clean Ge(111)-2×2 adatom surface, reaction SiH4(g) → SiH3* + H* (dissociative adsorption; SiH3 goes to the Ge rest atom and H to the Ge adatom) at an adatom and the nearest rest atom (bare Ge and bare Ge), slab model with a 1.66 nm² lateral cell / r2SCAN+rVV10 / length of the new Si-Ge bond in the product 2.38 Å / length of the new H-Ge bond in the product 1.55 Å
otherwise H-covered Si(001)-2×1 with rebonded SB steps, reaction SiH2Cl2(g) → SiH2Cl* + Cl* (dissociative adsorption; SiH2Cl goes to the Ge atom and Cl to the Si atom) at two neighbouring rebonded atoms at a step's foot (bare Si and bare Ge), 4.73 nm² cell / r2SCAN+rVV10 / length of the new Si-Ge bond in the product 2.37 Å / length of the new Cl-Si bond in the product 2.09 Å